Formula & Case & Theory & Remark & Result \\
\hline
SiIN(CH3)2 on Si/Ti-terminated Ti5Si3(0001) & - & rev-vdW-DF2 & the program warned about an electronic state & minimum adsorbate–surface N–Ti distance 2.25 angstrom; minimum adsorbate–surface Si–Ti distance 2.44 angstrom; minimum adsorbate–surface I–Ti distance 2.88 angstrom; longest intra-adsorbate C-N bond length 1.49 angstrom; adsorbate N–Si bond length 1.85 angstrom; adsorbate Si–I bond length 2.66 angstrom \\
SiH3(NMe2) adsorbed on bare anatase TiO2(001) & coverage 0.78 per nm², intact & r2SCAN+rVV10 & the real surface's reconstruction is left out; the surface is metastable, as it has a lower form & shortest N-Ti bond length between adsorbate and surface 2.14 angstrom; shortest H-Ti bond length between adsorbate and surface 1.84 angstrom; shortest Si-O bond length between adsorbate and surface 1.66 angstrom; largest change in Si-H bond length on adsorption 0.235 angstrom; largest change in Si-N bond length on adsorption 0.186 angstrom; largest change in C-N bond length on adsorption 0.027 angstrom \\